Formula & Symmetry & System & Method & Remark & Result \\
\hline
zinc-blende AlAs & F-43m & Zn on Al's site, in its lowest form at each charge & DFT-HSE06 & not checked against measurements & (0/-1) acceptor level above the valence band 0.13 eV; pressure coefficient of the energy separation from the VBM up to the (0/-1) level 0 meV/GPa; d[EC − ε(0/-1)]/dP -21 meV/GPa \\
clean Mo(110) surface & - & N atom (bonded to 2 C and Hf; one of 2 alike) of intact adsorbed HfCp(NMe2)3, coverage 0.89 per nm² & RPBE ΔSCF on r2SCAN+rVV10 geometries & its lab check passed, but had no case like this; partly dissociated, with a bond stretched by over 18% & N 1s core-level binding energy (CLBE, Fermi-level reference, aligned to one measured peak) 397.92 eV \\
single cobalt adatom at an A-type step, with its square microfacet, on Ru(0001) & - & - & transition-state theory on PBEsol & the same calculation in r2SCAN+rVV10 missed its lab check on barriers & hop-over (roll-over) step-descent rate per path at 25 °C 1.2 s⁻¹; hop-over (roll-over) step-descent rate per path at 100 °C 390 s⁻¹; hop-over (roll-over) step-descent rate per path at 250 °C 280000 s⁻¹; hop-over (roll-over) step-descent rate per path at 400 °C 1.1e+07 s⁻¹ \\
the aqueous cleavage of the Si-N bond of Si(OH)3-NHSiH3 (a cluster model of silicon nitride) by OH⁻ & - & 2 further explicit waters, etchant at 1 mol/L, associative path & DLPNO-CCSD(T)/CBS//B3LYP-D4 plus ωB97M-V/SMD solvation & this method missed its lab check; ωB97M-V's Si-N barriers are far below those from measured etch rates & ΔG‡(25 °C, largest rise from reactants or any earlier minimum) 56.9 kJ mol⁻¹; log10 of the reaction rate per bond in 1/s from the Eyring equation at 25 °C with 1 M etchant 2.8 \\
SiICH₃* dissociation into CH₃* + SiI* on the silicon-terminated (210) surface of HfSi (b < c < a setting) & - & - & harmonic transition-state theory on optB88-vdW//rev-vdW-DF2 & the same calculation in rev-vdW-DF2 missed its lab check on barriers & lg(k_fwd/s⁻¹) at 200 °C -1.2; lg(k_fwd/s⁻¹) at 300 °C 1.3; lg(k_fwd/s⁻¹) at 400 °C 3.0; log₁₀(k_−1/s⁻¹), reverse step, per site with θ = 1 for each reacting adsorbate, T = 300 °C 8.1 \\
a-In–Ga–Zn–O with cation ratio In:Ga:Zn = 2:3:1 & - & H atom (of a hydroxyl; nearest O at 0.989 and 1.82 Å; its O has Ga at 2.10 Å (which has 6 O), In at 2.29 Å (6 O), Zn at 2.32 Å (5 O)) at interstitial H (charge +1; as a hydroxyl; nearest metals Ga at 2.5 Å, Zn at 2.6 Å, Zn at 2.8 Å, In at 2.9 Å and In at 2.9 Å) & HSE06 on r2SCAN geometries & such values missed their lab check, which had only other elements; a learned potential made the glass & quadrupolar coupling C_Q(²H) 0.225 MHz; EFG tensor asymmetry 0.05 \\
migration of platinum in the plane of the coincidence interface between Ir(111) and the Ti-terminated (111) face of TiN & - & matched at 16:13 surface cells, rotated by 13.9°, TiN strained by 0.8% and 0.8% & DFT-r2SCAN & this method missed its lab check; an idealized interface; metastable, as the host can rebuild around the defect & segregation energy referenced to the solute's lowest-energy site in bulk Ir (negative values favor segregation) -0.36 eV \\
MFM capacitor at V = 0 (film: Pca21 Hf₀.₅Zr₀.₅O₂ (001), both electrodes: W (110)) & - & 8 cation planes thick, ordered alloy, bcc W strained to fit the film, abrupt single-domain model, polarization counted from cubic fluorite, with Sr in place of all the outermost cations and 1 O removed for each outermost cation at its top interface, polarized away from the top interface & RPBE on r2SCAN+rVV10 geometries & the same calculation in HSE06 missed its lab check & electron barrier Φe at the interface with negative bound polarization charge 0.91 eV; Φn (P pointing toward the interface) 1.86 eV; Schottky barrier for holes ΦBp (P away from the contact) 3.26 eV; EF − EV at the interface that the polarisation points towards 2.31 eV \\
bixbyite diindium trioxide & - & pair made of substitutional Ga on the In site and substitutional Mo on the In site, charge +2, spin 1/2, on the In site with 6 O at a mean 2.19 Å and the In site with 6 O at a mean 2.19 Å, about C1 symmetry, nucleus: O with 1 Mo at 1.95 Å and 3 In at 2.29 to 2.32 Å, 1.95 Å from the atom with the most spin & PBEsol on HSE06 geometries & - & isotropic hyperfine parameter a for ¹⁷O -7.05 MHz; ¹⁷O anisotropic HFCC A_aniso (A∥ = A_iso + 2A_aniso) -6.30 MHz; nuclear quadrupole coupling constant of ¹⁷O 1.95 MHz; N↑ − N↓ in the atom's Voronoi cell 0.045 electrons \\
zirconium & P6₃/mmc, hexagonal & vacancy-mediated Cd diffusion, on Zr's site, paired with a vacancy of Zr & optB86b-vdW on r2SCAN geometries & the same calculation in r2SCAN missed its lab check on differences between solutes & activation energy for diffusion including vacancy formation, thermal equilibrium vacancies 2.85 eV; diffusion activation energy at constant vacancy concentration 0.68 eV \\
gaseous Sn(dmae)2⁺ & - & doublet, cation of: bis(2-dimethylaminoethoxo)tin & ωB97X-D3(BJ) & - & zero-point energy 8.001 eV \\
C-type lanthanum sesquioxide & - & F interstitial & DD-RSH-CAM & a lower state may be missing; this method missed its lab check & minimum stable charge q_min -1 e \\